| compound | space group | theory | net spin moment [Bohr magnetons per atom] |
|---|---|---|---|
| orthorhombic ZnBa2As2 | #72 | DFT (r2SCAN) | 0.00 |
| monoclinic Ru3Ag2Te6S | #6 | DFT (r2SCAN) | 0.00 |